Task: estimate the r²SCAN result for lutetium tritelluride (#63).
Answer: rigidity modulus 20 GPa and Young's modulus 50 GPa

Task: estimate the r2SCAN+U result for NiCoO$_{2}$ (#166).
Answer: rigidity modulus 93 GPa and Young's modulus 242 GPa

Task: estimate the r²SCAN result for PbRh$_{2}$TiO$_{6}$ (#12).
Answer: rigidity modulus 40 GPa and Young's modulus 107 GPa

Q: What does r2SCAN+U give for FeSn$_{2}$SbO$_{8}$ (#3)?
A: The rigidity modulus is 94 GPa and the Young's modulus is 244 GPa.

Task: estimate the r²SCAN result for HfNbC2 (P63/mmc).
Answer: rigidity modulus 190 GPa and Young's modulus 462 GPa

Q: What does r²SCAN give for RaIn4Se7 (P31)?
A: The rigidity modulus is 9 GPa and the Young's modulus is 25 GPa.

Task: estimate the r²SCAN result for hexagonal Ru2ZnB (P-6m2).
Answer: rigidity modulus 109 GPa and Young's modulus 283 GPa

Q: What does r2SCAN+rVV10 give for Hf$_{2}$VB$_{6}$ (#191)?
A: The rigidity modulus is 250 GPa and the Young's modulus is 572 GPa.

Task: estimate the r²SCAN result for Ba4ScNb3O12 (Im-3m).
Answer: rigidity modulus 95 GPa and Young's modulus 239 GPa

Q: What does GGA-PBEsol give for Y4BiTe3 (Pm-3m)?
A: The rigidity modulus is 30 GPa and the Young's modulus is 78 GPa.

Task: estimate the r²SCAN result for Mg$_{2}$TiWN$_{4}$ (#119).
Answer: rigidity modulus 189 GPa and Young's modulus 454 GPa

Task: estimate the r²SCAN result for Ga$_{4}$TiO$_{8}$ (#12).
Answer: rigidity modulus 79 GPa and Young's modulus 206 GPa

Task: estimate the r²SCAN result for MgHf$_{2}$S$_{4}$ (#227).
Answer: rigidity modulus 24 GPa and Young's modulus 66 GPa

Q: What does r2SCAN+U give for CuHg$_{3}$O$_{4}$ (#15)?
A: The rigidity modulus is 18 GPa and the Young's modulus is 48 GPa.

Q: What does r²SCAN give for PdZn3 (I4/mmm)?
A: The rigidity modulus is 45 GPa and the Young's modulus is 121 GPa.

Task: estimate the r2SCAN+U result for Cu$_{4}$GeO$_{4}$ (#88).
Answer: rigidity modulus 7 GPa and Young's modulus 20 GPa